Calculated properties

Cu2HgSnTe4 (I-42m), Cu on Sn's site
functional: r2SCAN+rVV10 with HSE06 band edges
remark: further charges may be stable
number of unpaired electrons (q = -1): 0.00
number of unpaired electrons (q = -2): 1

silver ditungstate(0 1 0) surface (P1̄), top layer a half-occupied layer of O, then O, from the bulk band edges
functional: DFT-r2SCAN
E_vac − E_CBM: 5.73 eV